vdW-DF2 predicts that TiMoCo₆ [Fm-3m] has an average volume per atom of 12.2 Å³ per atom.
PBEsol gives Ti₄VGe₃ [I4/mcm] (uniaxial strain ε = +1.2% along [110]) an average volume per atom of 15.1 Å³ per atom.
r2SCAN predicts that Sc₃FeGa₃Ge₂ [P-62m] ((10-10) biaxial strain, ε = +1%) has an average volume per atom of 17.1 Å³ per atom.
MACE-MPA-0 (machine-learned potential) gives Y₄Au₄SiGe₃ [Cm] an average volume per atom of 21.0 Å³ per atom.